1. Ca2BeN2 [C2/m]: HSE06 calculated energy gap 2.28 eV